Computed values

* W(110) (bare) against a-Si3N4 terminated by NH2 at 4.3 per nm² and NH at 4.3 per nm², initial uptake of WCl5 after the inhibitor (dimethylamino)trimethylsilane (100 Pa; a layer with a one-molecule gap in each cell wherever it stays), precursor partial pressure 10 Pa: transition-state theory on optB88-vdW//r²SCAN+rVV10 (no better than guessing on published processes) (remark: r2SCAN+rVV10 missed its lab check on sticking probabilities; first steps on ideal surfaces, not a film's selectivity; one patch of a glass that a learned potential made; the slab has a lower form; this approach missed its lab check on selectivity; uptake on W(110) may be too high) base-10 logarithm of the uptake rate on W(110) relative to Si3N4 at 250 °C 0.0, base-10 logarithm of the uptake rate on W(110) relative to Si3N4 at 400 °C 0.0, base-10 logarithm of the uptake rate on W(110) relative to Si3N4 at 550 °C 0.0